Simulation summary

| Compound | Space group | Case | Method | Result |
|---|---|---|---|---|
| rhombohedral Ni₃Pt | R3̄m, #166 | lattice fixed to that of Ni₃Fe | DFT-PBEsol | mean distance to the nearest neighbour 2.386 Å; mean distance from the Pt site to its 12 nearest neighbours 2.516 Å |
| TaNbW2S8 | P-6m2 | on the lattice of TaNbW2Se8 | rev-vdW-DF2 | mean distance to the nearest neighbour 2.481 Å; mean distance from the S site to its 3 nearest neighbours 2.481 Å |
| V2NbN3 | P-3m1 | on the lattice of Ti2NbN3 | DFT-PBEsol | mean distance to the nearest neighbour 2.114 Å; mean distance from the V site to its 6 nearest neighbours 2.096 Å |
| rhombohedral ordered In₀.₈Al₀.₂P | R3m, #160 | lattice fixed to that of In₄AlAs₅ | DFT-PBEsol | mean distance to the nearest neighbour 2.573 Å; mean distance from the P site to its 4 nearest neighbours 2.602 Å |
| Mg3Zn2O5 | R-3m | +3.38% shear strain between [1-100] and [11-20] | DFT-PBEsol | mean distance to the nearest neighbour 2.094 Å; shortest distance from Mg to its first shell of neighbours 2.083 Å; longest distance from Mg to its first shell of neighbours 2.139 Å |
| orthorhombic ordered Hf₀.₇₅Ti₀.₂₅O₂ | Amm2, #38 | lattice fixed to that of Hf₃ZrO₈ | DFT-PBE | mean distance to the nearest neighbour 2.016 Å; mean distance from the Ti site to its 4 nearest neighbours 1.974 Å |
| rhombohedral Ti₂CN | R3̄m, #166 | [11̄00] axis strained by +4.5%, remaining dimensions unchanged | DFT-PBE | mean distance to the nearest neighbour 2.162 Å; shortest distance from N to its first shell of neighbours 2.165 Å; longest distance from N to its first shell of neighbours 2.228 Å |
| I-gold(I) bromide | I4₁/amd, #141 | +2.4% shear deformation between [001] and [100] | PBE+D3(BJ) | mean distance to the nearest neighbour 2.438 Å; shortest distance from Br to its first shell of neighbours 2.435 Å; longest distance from Br to its first shell of neighbours 2.441 Å |
| tetragonal NiGa₂Se₄ | I4̄2m, #121 | under biaxial strain of +1% in the (001) plane, other dimensions fixed | DFT-PBE | mean distance to the nearest neighbour 2.406 Å; shortest distance from Se to its first shell of neighbours 2.378 Å; longest distance from Se to its first shell of neighbours 2.474 Å |
| rhombohedral CoNi₃ | R3̄m, #166 | under biaxial strain of +3% in the (0001) plane, other dimensions fixed | DFT-PBEsol | mean distance to the nearest neighbour 2.471 Å; shortest distance from Ni to its first shell of neighbours 2.464 Å; longest distance from Ni to its first shell of neighbours 2.518 Å |
| Ta2O5 | Pmm2 | +2.25% shear strain between [001] and [100] | DFT-r2SCAN | mean distance to the nearest neighbour 1.931 Å; shortest distance from O to its first shell of neighbours 1.912 Å; longest distance from O to its first shell of neighbours 2.144 Å |
| KSb2 | C2/m | on the lattice of RbSb2 | DFT-r2SCAN | mean distance to the nearest neighbour 3.179 Å; mean distance from the K site to its 11 nearest neighbours 4.000 Å |
| tetrataenite (NiFe) | - | +1.8% shear deformation between [110] and [001] | DFT-PBEsol | mean distance to the nearest neighbour 2.460 Å; shortest distance from Ni to its first shell of neighbours 2.460 Å; longest distance from Ni to its first shell of neighbours 2.505 Å |
| monoclinic MoTi₂NbN₄ | P2/m, #10 | lattice fixed to that of ZrTi₂NbN₄ | DFT-PBEsol | mean distance to the nearest neighbour 2.149 Å; mean distance from the Mo site to its 6 nearest neighbours 2.214 Å |
| IrRu | P4/mmm | on the lattice of IrMn | DFT-PBEsol | mean distance to the nearest neighbour 2.596 Å; mean distance from the Ru site to its 12 nearest neighbours 2.618 Å |
| cubic Sr₂MgOsO₆ | Fm3̄m, #225 | +6.75% shear deformation between [110] and [001] | DFT-PBEsol | mean distance to the nearest neighbour 2.084 Å; shortest distance from Mg to its first shell of neighbours 2.016 Å; longest distance from Mg to its first shell of neighbours 2.018 Å |